transition state of the gas-phase silylation Ni(acac)2 + SiH2Cl2 → Ni(SiHCl2)(acac) + Hacac, singlet path; Hacac: acetylacetone (enol), acac: acetylacetonate
functional: ωB97X-D3(BJ)
r_H–O (forming bond): 1.47 Å
Mayer bond index for the forming H-O bond: 0.21

reactant complex of the gas-phase protolysis Ni(dmap)2 + CH3OH → Ni(CH3O)(dmap) + Hdmap, singlet; Hdmap: 1-dimethylamino-2-propanol, dmap: 1-dimethylamino-2-propoxide
functional: ωB97X-D3(BJ)
d(H–O) for the bond formed by the reaction: 1.75 Å
hydrogen-oxygen bond order from Mayer analysis for the bond that the reaction forms: 0.11